Simulation summary

| Formula | Symmetry | System | Functional | Remark | Result |
|---|---|---|---|---|---|
| Pt5AlP | P4/mmm | - | N12-SX | - | calculated band gap 0.00 eV |
| BiAgSeS | P3m1 | - | PBEsol | without LO-TO splitting | highest phonon wavenumber at q = 0 (without LO–TO splitting) 287 cm-1 |
| Cd₂BiSbO₆ | R3̄ | - | PBEsol | - | static k value 33.2 |
| In₂AlN₂Sb | P3m1 | - | SCAN+rVV10 | - | enthalpy of formation -0.28 eV atom⁻¹ |
| InGeSb2 | R-3m | - | LAK | - | mean atomic volume 28.1 Å³ per atom |
| Pb2CoZnO2Se2 | P3m1 | - | r²SCAN | not the ground state | lowest optical-branch frequency at the BZ center (negative for an imaginary mode) 31.46 cm-1 |
| ordered Mg₀.₅Cd₀.₅Te | Pmc2₁ | - | PET-OMat-S (machine-learned potential) | - | direction-averaged lattice contribution to the thermal conductivity at 300 K 4.235 W/(m K); mean κ_lat of the monoisotopic crystal at T = 300 K 4.318 W/(m K) |
| Rh₆CuNiAl₄ | I4/mmm | - | rev-vdW-DF2 | - | net spin moment 0.14 μB/atom |
| CsPH₂ | Imm2 | - | HSE06 | - | lowest optical-branch frequency at the BZ center (negative for an imaginary mode) 72.46 cm-1 |
| CaAg2O4 | I41/a | - | HSE06 | - | calculated minimum vertical band gap 2.562 eV |
| LaYAg2 | P4/mmm | - | r2SCAN+SOC | - | calculated band gap 0.00 eV |
| NbNi₂ | P6/mmm | P = 12 GPa | PBEsol | - | D(E) averaged from about 0.2 eV below to about 0.2 eV above E_F 1.316 states/eV per atom; average electron speed at the Fermi level 3.257 10⁵ m/s |
| TiMoAl2 | Imm2 | - | PBEsol | - | mean atomic volume 15.3 Å³ per atom |
| Ti2CSn | R-3m | - | PBEsol | - | enthalpy of formation -0.78 eV atom⁻¹ |
| HgZn3Se2Te2 | R3m | -1% uniaxial strain along [1-100] | HSE06 | - | calculated band gap 0.43 eV |
| VNbWC₃ | I4mm | - | r²SCAN | - | mean atomic volume 10.3 Å³ per atom |